When AlSnS$_2$ in No. 140 is calculated with DFT (PBEsol), the lowest q = 0 optical phonon frequency ν$_{opt}$ (minus sign if imaginary) is 60.22 cm⁻¹.
When a Mn dopant on an Al site (MnAl) (site 1 of 3) in MoAl$_5$ in No. 182 (substituted fraction x = 1/30) is calculated with HSEsol (remark: doubtful: the cell isn't fully relaxed), the density of electronic states g(E) within roughly 0.4 eV on either side of the Fermi level is 0.171 states/eV per atom, the spin polarisation in the vicinity of the Fermi level is 5.93 %, the net spin magnetic moment per cell is 4.828 Bohr magnetons and the largest local spin magnetic moment μ$_{spin}$ is 4.111 Bohr magnetons.